{"compound": "MgVN2", "space_group": "P2_1/c", "method": "r²SCAN+rVV10", "calculated band gap [eV]": 0.0}
{"compound": "Fe2In2Th4GeAsO10", "space_group": "P4mm", "method": "r²SCAN", "calculated band gap [eV]": 0.0}
{"compound": "LuCuZnAs2", "space_group": "P3m1", "method": "HSE", "calculated band gap [eV]": 0.6}
{"compound": "YSc(BO3)2", "space_group": "R-3", "method": "HSE", "calculated band gap [eV]": 6.6}